Simulation summary

Calculations on a (110)-oriented surface of PdSn₄ (space group Ccce, orthorhombic) (5.6-Å-thick slab) with PBEsol yield a surface formation energy of 0.63 J/m^2.